Formula	System	Theory	Remark	Classical h⁺ capture barrier (CCD curve crossing, q_initial = 0) [eV]
monoclinic HfO2	substitutional technetium impurity at the hafnium site, total magnetic moment 2 μB for q = +1 and 3 μB for q = 0	r2SCAN	the host also self-traps holes; from an extrapolated curve; such barriers missed their lab check, and real ones can be far lower	0.02